Crystal & System & Functional & Remark & Enthalpy minus the summed enthalpies of the isolated reactants, all at 298 K [kJ/mol] \\
\hline
intermediate in the gas-phase exchange of ligands between HfH₂(CH₃O)₂ and BH₃ to give HfH₃(CH₃O) and BH₂OCH₃ & singlet, with both the old and the new bonds & PW6B95-D3(BJ)//ωB97X-D3(BJ) & not checked against measurements & -124.8 \\
reactant complex of the gas-phase abstraction Hf(N(CH3)2)3Cp + H → Hf(CH3NCH2)(N(CH3)2)2Cp + H2 & doublet & PBE0-D3(BJ)//ωB97X-D3(BJ) & not checked against measurements & -37.4 \\
an intermediate of the gas-phase ligand exchange MoOCl3 + Zn(C2H5)2 → MoO(C2H5)Cl2 + Zn(C2H5)Cl & doublet, with both the old and the new bonds, off the path & r2SCAN-D4//ωB97X-D3(BJ) & not checked against measurements & -62.1 \\
reactant complex of the gas-phase protolysis Ti(N(CH3)2)3Cp + CH3OH → Ti(N(CH3)2)3(CH3O) + CpH & singlet & r2SCAN-D4//ωB97X-D3(BJ) & not checked against measurements & -28.9 \\
reactant complex of the gas-phase ligand exchange PtH2(CH3)Cp + BH3 → PtH3Cp + BH2CH3 & singlet & PBE0-D3(BJ)//ωB97X-D3(BJ) & not checked against measurements & -51.4 \\
HfI₄·(CH₃)₂NNH₂ adduct preceding gas-phase protolysis to Hf(CH₃N(CH₃)NH)I3 and HI & singlet & r2SCAN-D4//ωB97X-D3(BJ) & not checked against measurements & -87.9 \\
product complex for the gas-phase ligand-exchange reaction Hf(CH₃)I₃ + Al(CH₃)₃ → Hf(CH₃)₂I₂ + Al(CH₃)₂I & singlet & ωB97M-V//ωB97X-D3(BJ) & not checked against measurements & -59.1 \\
reactant complex of the gas-phase protolysis YCp3 + HCOOH → Y(HCOO)Cp2 + CpH & singlet & PBE0-D3(BJ)//ωB97X-D3(BJ) & not checked against measurements & -55.4 \\
reactant complex (RC) of the protolysis SiF₄(g) + (CH₃)₂NNH₂(g) → SiF₃NHN(CH₃)₂(g) + HF(g) & singlet & ωB97M-V//ωB97X-D3(BJ) & not checked against measurements & -53.6 \\
reactant complex (RC) of the protolysis InF₃(g) + PH₃(g) → In(PH₂)F₂(g) + HF(g) & singlet & r2SCAN-D4//ωB97X-D3(BJ) & not checked against measurements & -86.1 \\
the reactant complex of the gas-phase ligand exchange GaF3 + SiH2I2 → GaF2I + SiH2FI & singlet & r2SCAN-D4//ωB97X-D3(BJ) & not checked against measurements & -65.5 \\
product complex for the gas-phase ligand-exchange reaction Ta(CH₃)₄Cl + Al(CH₃)₃ → Ta(CH₃)₅ + Al(CH₃)₂Cl & singlet & r2SCAN-D4//ωB97X-D3(BJ) & not checked against measurements & -41.0 \\
product complex for the gas-phase ligand-exchange reaction In(C₂H₅)(CH₃)₂ + Zn(C₂H₅)₂ → In(C₂H₅)₂(CH₃) + Zn(C₂H₅)(CH₃) & singlet & PBE0-D3(BJ)//ωB97X-D3(BJ) & not checked against measurements & -31.8 \\
pre-reaction complex of the gas-phase insertion AlH(CH₃)₂ + GeH₂ → AlH(GeH₂CH₃)(CH₃) & singlet & r2SCAN-D4//ωB97X-D3(BJ) & not checked against measurements & -186.5 \\
an intermediate of the gas-phase ligand exchange Hf(N(CH3)2)4 + AlI3 → Hf(N(CH3)2)3I + Al(N(CH3)2)I2 & singlet, with both the old and the new bonds, off the path & ωB97M-V//ωB97X-D3(BJ) & not checked against measurements & -200.1 \\
intermediate of the gas-phase ligand exchange AlH(CH3CH(CH3)O)(CH3) + BH3 → AlH2(CH3CH(CH3)O) + BH2CH3 & singlet, with both the old and the new bonds & r2SCAN-D4//ωB97X-D3(BJ) & not checked against measurements & -136.6 \\
intermediate of the gas-phase ligand exchange Ir(acac)(cod) + SiH(CH3)3 → IrH(cod) + Si(CH3)3(OC(CH3)(CHC(CH3)(O))) & singlet, whose only reacting bonds are the old Ir-O and the new Ir-H; acac: acetylacetonate, cod: 1,5-cyclooctadiene & ωB97M-V//ωB97X-D3(BJ) & not checked against measurements & -37.5 \\
an intermediate of the gas-phase ligand exchange TiBr4 + TiCl4 → TiBr3Cl + TiBrCl3 & singlet, with both the old and the new bonds & r2SCAN-D4//ωB97X-D3(BJ) & not checked against measurements & 30.0 \\
the reactant complex of the gas-phase oxidative addition Mo(CH2CHCHCH2)2 + SiH2Cl2 → MoH(CH2CHCHCH2)2(SiHCl2) & triplet & r2SCAN-D4//ωB97X-D3(BJ) & not checked against measurements & -8.1 \\
the product complex of the gas-phase ligand exchange Rh(CH3)3F3 + Al(CH3)3 → Rh(CH3)4F2 + Al(CH3)2F & doublet & ωB97M-V//ωB97X-D3(BJ) & not checked against measurements; a species has a lower, rearranged form & -353.3 \\
intermediate of the gas-phase ligand exchange Rh(C2H4)2(acac) + GeH4 → RhH(C2H4)2 + GeH3OC(CH3)(CHC(CH3)(O)) & singlet, whose only reacting bonds are the old Rh-O and the new Rh-H; acac: acetylacetonate & r2SCAN-D4//ωB97X-D3(BJ) & not checked against measurements & -10.3 \\
RuF₅·(CH₃)₂NNH₂ adduct preceding gas-phase protolysis to Ru(CH₃N(CH₃)NH)F₄ and HF & quartet & ωB97M-V//ωB97X-D3(BJ) & not checked against measurements; spin-contaminated & -190.7 \\
product complex of the gas-phase reaction MoO2(acac)2 + Si(NH2)3 → MoO(acac)2 + Si(O)(NH2)3 & doublet; second reactant: a molecular model of a K centre, which is a threefold Si with an unpaired electron; surface modeled: silicon nitride; acac: acetylacetonate & r2SCAN-D4//ωB97X-D3(BJ) (ωB97X-V for some structures) & not checked against measurements & -320.1 \\
product complex of the gas-phase ligand exchange Rh(Me-amd)(CO)2 + SiH2Cl2 → RhCl(CO)2 + SiH2ClN(C(CH3)(NCH3))(CH3) & singlet; Me-amd: N,N'-dimethylacetamidinate & r2SCAN-D4//ωB97X-D3(BJ) & not checked against measurements & -74.2 \\
reactant complex of the gas-phase ligand exchange Ir(Me-amd)(CO)2 + Al(CH3)3 → Ir(CH3)(CO)2 + Al(Me-amd)(CH3)2 & singlet; Me-amd: N,N'-dimethylacetamidinate & PW6B95-D3(BJ)//ωB97X-D3(BJ) & not checked against measurements & -88.0 \\
the reactant complex of the gas-phase abstraction Rh(EtCp)(CO)2 + H → Rh(cyclo[C(CH2CH2)CHCHCHCH])(CO)2 + H2 & doublet & r2SCAN-D4//ωB97X-D3(BJ) & not checked against measurements & -116.3 \\
the product complex of the gas-phase abstraction Al(CH3CH(CH3)O)(CH3)2 + O → Al(CH3CH(CH2)O)(CH3)2 + OH & triplet & PBE0-D3(BJ)//ωB97X-D3(BJ) & not checked against measurements & -222.4 \\
reactant complex of the gas-phase insertion Mo((CH3)3CN)2Cl2 + SiF2 → Mo((CH3)3CN)2(SiClF2)Cl & singlet & PW6B95-D3(BJ)//ωB97X-D3(BJ) & not checked against measurements & -31.6 \\
the product complex of the gas-phase protolysis WH3(O)F + H2 → WH4(O) + HF & singlet & PBE0-D3(BJ)//ωB97X-D3(BJ) & not checked against measurements & 125.8 \\
product complex for the gas-phase ligand-exchange reaction RuHF₄ + BH₃ → RuH₂F₃ + BH₂F & quartet & r2SCAN-D4//ωB97X-D3(BJ) & not checked against measurements & -57.5 \\
entrance-channel complex of the gas-phase Pt(CH₃)₂(CO)₂ + Cl → Pt(CH₂)(CH₃)(CO)₂ + HCl abstraction & doublet & PBE0-D3(BJ)//ωB97X-D3(BJ) & not checked against measurements & -103.3 \\
reactant complex of the gas-phase protolysis ScCp2Cl + HCOOH → Sc(HCOO)Cp2 + HCl & singlet & r2SCAN-D4//ωB97X-D3(BJ) & not checked against measurements & -114.7 \\